First-principles data

Q: What does GGA-PBEsol give for cubic O2Sn [Pa-3] (ε_[111] = +1%, uniaxial)?
A: The strain energy E_s is 0.971 meV per atom and the uniaxial tensile stress (negative in compression) is 2.795 GPa.

Task: estimate the rVV10 result for GeSe2 [I-42d] (-3% equibiaxial strain in (110)) (remark: doubtful: it relaxed to a cell whose proportions differ from the given one's by over 8%).
Answer: strain energy E_s 7.335 meV per atom and mean in-plane stress (negative in compression) -1.396 GPa

Task: estimate the PET-OMat-S (machine-learned potential) result for Ag2HfLiNaS4 [P-42m] (+1% equibiaxial strain in (001)).
Answer: strain energy E_s 1.058 meV per atom and mean in-plane stress (negative in compression) 0.655 GPa

Q: What does GGA-PBEsol give for Br2ClInMg [P4/mmm] (+3% strain along [110], no Poisson relaxation)?
A: The strain energy E_s is 3.448 meV per atom and the uniaxial tensile stress (negative in compression) is 1.400 GPa.

Task: estimate the r²SCAN result for SiC [Imm2] (+1.5% biaxial strain in the (010) plane).
Answer: strain energy E_s 7.330 meV per atom and mean in-plane stress (negative in compression) 7.088 GPa

Q: What does r²SCAN give for rutile GeO2 [P42/mnm] (+1% biaxial strain in the (110) plane)?
A: The strain energy E_s is 3.596 meV per atom and the mean in-plane stress (negative in compression) is 6.659 GPa.

Task: estimate the PET-OMAD-S (machine-learned potential) result for wurtzite CdS [P63mc] (+3% uniaxial strain along [0001]).
Answer: strain energy E_s 4.530 meV per atom and uniaxial tensile stress (negative in compression) 2.028 GPa

Task: estimate the GGA-PBEsol result for Li3Sb [Fm-3m] (+2.4% shear strain between [110] and [001]).
Answer: strain energy E_s 1.546 meV per atom and τ 1.209 GPa

Task: estimate the DFT-LDA result for HfS6Ti2 [P-31m] (-1.5% equibiaxial strain in (0001)).
Answer: strain energy E_s 4.654 meV per atom and mean in-plane stress (negative in compression) -2.677 GPa

Q: What does r²SCAN give for ordered In0.2Ga0.2Al0.6P [Imm2] ((001) in-plane biaxial strain of +1%, no out-of-plane cell relaxation)?
A: The strain energy E_s is 2.529 meV per atom and the mean in-plane stress (negative in compression) is 1.849 GPa.

Q: What does SOGGA11 give for zinc-blende MgSe (+1.6% equibiaxial strain in (001)) (remark: doubtful: the cells may be in different spin or electronic states, so their differences needn't come from the stated change)?
A: The strain energy E_s is -6.719 meV per atom and the mean in-plane stress (negative in compression) is 0.450 GPa.

Task: estimate the GGA-PBEsol result for ordered AlAs0.5Sb0.5 [P-4m2] (-2.4% equibiaxial strain in (001)).
Answer: strain energy E_s 9.145 meV per atom and mean in-plane stress (negative in compression) -2.390 GPa